When a neutral oxygen vacancy (V_O) (site 4 of 4) in Zr2TiGeO8 (P1) (36-atom supercell) is calculated with HSE06 hybrid DFT, the theoretical largest E_g near the Fermi energy is 3.197 eV and the theoretical occupied-unoccupied gap is 1.633 eV. When ZrPS(100) (P4/nmm) (7.1 Å thin film) is calculated with HSE06 hybrid DFT, the theoretical lowest direct band-gap energy E_dir is 0.615 eV.